Computed values

According to r2SCAN+rVV10 with HSE06 band edges, a PbFCl-type LaSF (001)/cubic RuS$_{2}$ (100) stack has a valence band lineup (film measured from the substrate) of -1.35 eV and a conduction band lineup (film measured from the substrate) of -0.75 eV. According to r2SCAN+rVV10 with HSE06 band edges, a tetragonal MgSiAs$_{2}$ (110)/chalcopyrite MgGeAs$_{2}$ (110) stack (remark: not checked against measurements) has a valence band lineup (film measured from the substrate) of -0.23 eV and a conduction band lineup (film measured from the substrate) of 0.01 eV. According to r2SCAN+rVV10 with HSE06 band edges, a tetragonal Bi$_{2}$O$_{2}$Se (112)/tetragonal Sr$_{2}$ZnN$_{2}$ (110) stack has a valence band lineup (film measured from the substrate) of -0.48 eV. At the r2SCAN+rVV10 with HSE06 band edges level, P-4m2 AlGaAs2(112) [zincblende (110)] on I-42d CdSiAs2(110), fit 3 (remark: not checked against measurements) shows a valence band lineup (film measured from the substrate) of -0.08 eV and a conduction band lineup (film measured from the substrate) of 0.22 eV. According to r2SCAN+rVV10 with HSE06 band edges, a 3R-CuCrO$_{2}$ (1$\bar{1}$02)/cubic Si (100) stack has a valence band lineup (film measured from the substrate) of -1.31 eV and a conduction band lineup (film measured from the substrate) of 0.84 eV. At the r2SCAN+rVV10 with HSE06 band edges level, a mullite-type Bi$_{2}$Al$_{4}$O$_{9}$ (100)/tetragonal CdSnP$_{2}$ (110) stack shows a valence band lineup (film measured from the substrate) of -1.53 eV and a conduction band lineup (film measured from the substrate) of 1.13 eV. At the r2SCAN+rVV10 with HSE06 band edges level, a monoclinic Ag$_{2}$SiS$_{3}$ (001)/tetragonal MgF$_{2}$ (100) stack shows a valence band lineup (film measured from the substrate) of 5.39 eV and a conduction band lineup (film measured from the substrate) of -1.73 eV. According to r2SCAN+rVV10 with HSE06 band edges, Cmc21 Ag5SbS4(110) on P63/mmc MnTe(0001) has a valence band lineup (film measured from the substrate) of -0.78 eV and a conduction band lineup (film measured from the substrate) of -0.36 eV.